Q: What does SOGGA11 give for a neutral Zr vacancy (next to 2 Ge and 4 Si) in Zr3GeSi [C2/m] (30-atom cell, from the pure elements) (remark: doubtful: it includes the strain energy of another functional's geometry)?
A: The formation energy is 3.34 eV.

Q: What does DFT-PBEsol give for a neutral missing Cu atom (v_Cu) (site 1 of 5) in NiCu15 [P-6m2] (Cu-rich environment, 48 atoms per supercell)?
A: The formation energy is 1.26 eV.

Q: What does DFT-r2SCAN give for a neutral missing Ge atom (v_Ge) (site 1 of 3) in ordered Sn0.4Ge0.6 [C2/m] (Ge-rich environment, 30 atoms per supercell)?
A: The formation energy is 1.72 eV.

Q: What does BEEF-vdW give for a neutral interstitial H atom (H_i) in Ta4Ru5Zn [P4/mmm] (supercell size: 40 atoms, reference: pure elements) (remark: doubtful: it includes the strain energy of another functional's geometry)?
A: The formation energy is 0.83 eV.

Task: estimate the DFT-PBEsol result for a neutral missing Pt atom (v_Pt) (site 1 of 3) in Ca2Pt4AuSn3 [P-4m2] (supercell size: 30 atoms, reference: pure elements).
Answer: formation energy 1.35 eV

Task: estimate the DFT-HSE06 result for a neutral Ge-on-In antisite (5-fold site) in In3GeO6 [Cmc21] (40-atom cell, from the pure elements) (remark: doubtful: it includes the strain energy of another functional's geometry).
Answer: formation energy 0.46 eV

Task: estimate the DFT-HSE06 result for a neutral Ge vacancy (4-fold site) in Ca2PtGe2 [C2/m] (30-atom cell, from the pure elements) (remark: doubtful: it includes the strain energy of another functional's geometry).
Answer: formation energy 1.69 eV

Q: What does r2SCAN+SOC give for a neutral missing Sr atom (v_Sr) (14-fold site) in Sr5Al6 [P-6m2] (Al-rich environment, 33 atoms per supercell) (remark: doubtful: it includes the strain energy of another functional's geometry)?
A: The formation energy is 1.04 eV.

Task: estimate the DFT-r2SCAN result for neutral Al on the Hf site (Al_Hf) in Hf2PdAl3 [P6_3/mmc] (supercell size: 36 atoms, reference: pure elements).
Answer: formation energy 0.85 eV

Task: estimate the PBEsol+D3 result for neutral Al on the In site (Al_In) in InAl2BN4 [P-42m] (supercell size: 32 atoms, reference: pure elements) (remark: doubtful: it includes the strain energy of another functional's geometry).
Answer: formation energy -3.58 eV

Task: estimate the DFT-r2SCAN result for a neutral missing N atom (v_N) (site 1 of 5) in AlN [R3m] (N-rich environment, 70 atoms per supercell).
Answer: formation energy 6.53 eV

Q: What does r2SCAN+rVV10 give for a neutral missing H atom (v_H) in Li4RuH6 [R-3c] (supercell size: 44 atoms, reference: pure elements) (remark: doubtful: it includes the strain energy of another functional's geometry)?
A: The formation energy is 1.67 eV.

Q: What does rMS-RPBEl give for a neutral missing Ga atom (v_Ga) in ZrRuCoGa [F-43m] (supercell size: 32 atoms, reference: pure elements) (remark: doubtful: it includes the strain energy of another functional's geometry)?
A: The formation energy is 4.69 eV.

Q: What does DFT-r2SCAN give for a neutral Sc self-interstitial (Sc_i) in CsScS2 [R-3m] (supercell size: 28 atoms, reference: pure elements)?
A: The formation energy is 2.07 eV.

Q: What does r2SCAN+D3(BJ) give for neutral Ge on the Zn site (Ge_Zn) in Li2ZnGeO4 [Pmn2_1] (supercell size: 32 atoms, reference: pure elements)?
A: The formation energy is 2.61 eV.

Q: What does r2SCAN+SOC give for a neutral Bi vacancy (site 2 of 2) in Bi3AsSe2 [C2/c] (36-atom cell, from the pure elements) (remark: doubtful: it includes the strain energy of another functional's geometry)?
A: The formation energy is 0.21 eV.

Q: What does r2SCAN+D3(BJ) give for a neutral S vacancy (site 2 of 5) in Hf4S5Se2Te [Cm] (24-atom cell, from the pure elements)?
A: The formation energy is 4.83 eV.

Task: estimate the r2SCAN+D3(BJ) result for a neutral missing C atom (v_C) (site 6 of 6) in C6NH6Br3 [P2_1/m] (supercell size: 32 atoms, reference: pure elements).
Answer: formation energy 4.07 eV

Q: What does DFT-HSE06 give for a neutral In-on-Ga antisite (site 1 of 5) in InGa5Sb6 [P3m1] (48-atom cell, from the pure elements) (remark: doubtful: it includes the strain energy of another functional's geometry)?
A: The formation energy is 0.14 eV.

Task: estimate the SevenNet-0 (machine-learned potential) result for neutral S on the P site (S_P) in Y6SnP2S3 [P-1] (supercell size: 36 atoms, reference: pure elements).
Answer: formation energy -0.66 eV

Task: estimate the r2SCAN+D3(BJ)-ATM result for a neutral missing Ca atom (v_Ca) (6-fold site) in Ca2Rh3AgO8 [R3m] (supercell size: 56 atoms, reference: pure elements).
Answer: formation energy 7.47 eV

Task: estimate the DFT-PBEsol result for a neutral missing As atom (v_As) in CoPd5As [P4/mmm] (supercell size: 28 atoms, reference: pure elements).
Answer: formation energy 2.95 eV

Q: What does DFT-PBEsol give for neutral Al on the Sb site (Al_Sb) (site 2 of 5) in Ga5AlPSb5 [P1] (supercell size: 24 atoms, reference: pure elements) (remark: doubtful)?
A: The formation energy is 1.30 eV.

Q: What does r2SCAN+SOC give for a neutral W vacancy (site 4 of 4) in W5Mo7 [P2/m] (24-atom cell, Mo-rich) (remark: doubtful: it includes the strain energy of another functional's geometry)?
A: The formation energy is 3.39 eV.